First-principles data

formula	space group	method	result
Bi2TeO6	Cmce	r2SCAN	shortest Te–O bond length 1.87 Å; shortest Bi–O bond length 2.24 Å
GdO2	C2/m	r2SCAN	O–O nearest-neighbor distance 1.48 Å; shortest Gd–O bond length 2.28 Å
Mn2Cl3F	C2/m	r2SCAN+U+rVV10	shortest Mn–F bond length 2.12 Å; shortest Mn–Cl bond length 2.49 Å
InAuSe2	P-1	r2SCAN+rVV10	shortest Au–Se bond length 2.45 Å; shortest In–Se bond length 2.60 Å
CoPd2Te6	C2/m	r2SCAN+rVV10	shortest Co–Te bond length 2.54 Å; shortest Pd–Te bond length 2.69 Å
triclinic CaGe2O5	-	r2SCAN	shortest Ge–O bond length 1.75 Å; shortest Ca–O bond length 2.29 Å
Li2PoBr6	P-31m	r2SCAN+rVV10	shortest Li–Br bond length 2.73 Å; shortest Po–Br bond length 2.78 Å
La5Ti4O15	P-3c1	r2SCAN	shortest Ti–O bond length 1.88 Å; shortest La–O bond length 2.51 Å
NiAu2F8	P21/c	r2SCAN+U	shortest Au–F bond length 1.90 Å; shortest Ni–F bond length 1.99 Å
X2 phase Y2SiO5	-	r2SCAN	shortest Si–O bond length 1.62 Å; shortest Y–O bond length 2.21 Å
NiSe2	P-3m1	r2SCAN+rVV10	shortest Ni–Se bond length 2.38 Å
vysotskite (PdS)	-	r2SCAN	shortest Pd–S bond length 2.33 Å
YB4	P4/mbm	r2SCAN	B–B nearest-neighbor distance 1.63 Å; shortest Y–B bond length 2.73 Å
Pd2Mg4Sc5	Pbam	r2SCAN	shortest Sc–Pd bond length 2.68 Å; shortest Mg–Pd bond length 2.90 Å; shortest Sc–Mg bond length 3.10 Å
OsOBrCl	Imm2	r2SCAN+rVV10	shortest Os–O bond length 1.85 Å; shortest Os–Cl bond length 2.42 Å; shortest Os–Br bond length 2.51 Å
NbSr6O8	Fm-3m	r2SCAN	shortest Nb–O bond length 2.11 Å; shortest Sr–O bond length 2.53 Å